DFT results

RPBE//rev-vdW-DF2 run on titanium monosilicide (011) surface (Pnma, orthorhombic), outer planes as cut: Ti2/Si2/Si2/Ti2 at depths of 0.0/0.8/1.4/2.2 Å, axes: 6.5 × 3.6 × 5.0 Å (remark: not checked against measurements) finished: surface energy = 1.91 J/m2